Simulation summary

We ran r²SCAN with HSE06's shift on a-(Nb2O5)0.57(La2O3)0.43 (remark: a learned potential made the glass) and found that its computed optical band gap Eg from the Tauc plot is 4.58 eV and its n at 633 nm is 2.070. When a-B48H42N10 (2.148 g/cc) is calculated with r²SCAN+rVV10 (remark: a learned potential made the glass), the Young's modulus is 246 GPa, the ⟨CN⟩ is 5.51, the average nearest-neighbor bond length is 1.707 angstrom, the energy of formation from the elements is -0.0439 eV per atom and the pressure (−Tr(σ)/3) is 24 GPa. When a-(Ta2O5)0.53(Bi2O3)0.47 is calculated with r²SCAN+rVV10 (remark: a learned potential made the glass), the mass density (ρ) is 8.280 g/cc, the Young's modulus is 68.9 GPa, the cation coordination number (mean) is 5.61, the average nearest-neighbor bond length is 2.128 angstrom and the energy of formation from the elements is -2.40 eV per atom. We ran r2SCAN on a-Si38Te32Se30 (at.%) (remark: a learned potential made the glass) and found that its static dielectric constant is 7.60.